Calculated properties

ScAl2B6 [#191], neutral B vacancy (VB), 54-atom host supercell by r2SCAN+D3(BJ) => density of states within about 0.4 eV of the Fermi level 0.179 states/eV per atom